crystal, case, method, remark, interatomic potential energy U(r) at r = 1.5 Å [eV], interatomic potential energy U(r) at r = 2 Å [eV], interatomic potential energy U(r) at r = 2.2 Å [eV]
neutral Mn atom interacting with a neutral Ba atom in vacuum, "state: lowest found, energy reference: free atoms", scalar-relativistic CCSD(T), "not checked against measurements; less sure, as one determinant describes the pair poorly", 18.20, 3.075, 2.048